Calculated properties

* gaseous NiCl2(cod), name: dichloro(1,5-cyclooctadiene)nickel: G0W0@ωB97X-D3(BJ)//ωB97X-D3(BJ) (remark: not checked against measurements) electron binding energy of occupied level 37, numbered downward from the highest with degenerate levels taken together 20.6 eV, electron binding energy of occupied level 38, numbered downward from the highest with degenerate levels taken together 22.6 eV, electron binding energy of occupied level 39, numbered downward from the highest with degenerate levels taken together 23.1 eV, electron binding energy of occupied level 40, numbered downward from the highest with degenerate levels taken together 23.3 eV, electron binding energy of occupied level 41, numbered downward from the highest with degenerate levels taken together 25.4 eV, electron binding energy of occupied level 42, numbered downward from the highest with degenerate levels taken together 25.7 eV